Calculated properties

| Compound | Space group | Case | Theory | Remark | Result |
|---|---|---|---|---|---|
| electron-induced heterolytic cleavage InCl(OH)2 → In(OH)2⁺ + Cl⁻ in the gas phase | - | - | ωB97M-V//ωB97X-D3(BJ) | not checked against measurements | thermochemical threshold Eth(0 K) 7.90 eV |
| gaseous CdMe2 | - | name: dimethylcadmium | binary-encounter-Bethe (BEB) theory on Hartree-Fock orbitals with an ωB97M-V threshold | not checked against measurements; its ionization threshold is unsure | total electron-impact ionization cross section at 70 eV 10.5 Å²; total electron-impact ionization cross section at 100 eV 10.3 Å²; total electron-impact ionization cross section at 200 eV 8.34 Å²; total electron-impact ionization cross section at 500 eV 5.04 Å²; total electron-impact ionization cross section at 1000 eV 3.11 Å² |
| H3PO4 + Zr(OH)3(OHf(OH)3) → P(O)(OH)2(OHf(OH)3) + Zr(OH)4 (in aqueous solution) | - | non-ionized species at 1 mol·L⁻¹ in pure water, solvent not modeled explicitly | DLPNO-CCSD(T)/CBS//B3LYP-D4 plus ωB97M-V/SMD solvation | checked against only a few measurements | reaction free energy at 25 °C -15.0 kJ/mol |
| Sc-terminated ScSi(010) with one Sc atom in the surface plane replaced by O | - | axes c < a < b, O relaxes off the site | rev-vdW-DF2 | run without spin, though it may be magnetic; metastable, as the impurity lies lower away from the site | height of the oxygen atom over the uppermost atoms of the pristine surface -0.27 angstrom; displacement Δr of O from its nominal lattice site 1.85 angstrom; nearest-neighbor O–Si distance 1.71 angstrom; nearest-neighbor O–Sc distance 2.01 angstrom; Bader charge on O -1.47 e; largest shift in a host atom's position 0.26 angstrom |
| Ge-I | - | Na_i, charge state +1, free-carrier scattering neglected, defect concentration 1 × 10²⁰ cm⁻³ | HSE06 (partly with r2SCAN force constants) + T-matrix and Boltzmann transport | the same calculation in r2SCAN missed its lab check on dopants that give free carriers | decrease in the lattice contribution to the thermal conductivity at 300 K 22 %; additional thermal resistivity at 300 K 4.3 m K/kW |
| bcc Fe | Im-3m, No. 229 | S_Fe | PBEsol | - | local magnetic moment on the solute atom 0.1 Bohr magnetons; change in total magnetic moment due to the defect -1.9 Bohr magnetons |
| an isolated pair of neutral Au and Bi atoms | - | lowest electronic state found, relative to the separate atoms | scalar-relativistic r2SCAN | not checked against measurements; lacks spin-orbit coupling, which matters here | V(r = 1.2 Å) 172.1 eV; V(r = 1.3 Å) 112.2 eV; V(r = 1.4 Å) 72.30 eV; V(r = 1.5 Å) 45.97 eV; V(r = 1.6 Å) 28.76 eV; V(r = 1.8 Å) 10.10 eV |
| single Au atom adsorbed on Ti(0001) | - | - | PBEsol | the program warned about an electronic state | adatom–Ti bond length (shortest) at the most stable site 2.60 angstrom; vertical distance above the outermost atom of the clean surface, at the minimum-energy site 1.90 angstrom; size of the adatom's Hirshfeld spin moment at its lowest-energy binding site 0.01 Bohr magnetons |